When NiAs-type ZrTe (space group P63/mmc) is calculated with RPA@PBEsol (remark: doubtful: it includes the strain energy of another functional's geometry), the formation energy is -1.00 eV per atom.
When rhombohedral Ti<sub>3</sub>NiTe<sub>6</sub> (titanium nickel telluride) (space group R-3) is calculated with DFT (LDA), the formation energy is -0.65 eV per atom.
When trigonal Hf<sub>2</sub>VS<sub>4</sub>Te<sub>2</sub> (space group P3m1) is calculated with DFT (r2SCAN) (remark: doubtful: it includes the strain energy of another functional's geometry), the formation energy is -1.30 eV per atom.
When Ru13Ir3 (space group P4/mmm) is calculated with DFT-PBEsol, the formation energy is 0.52 eV per atom.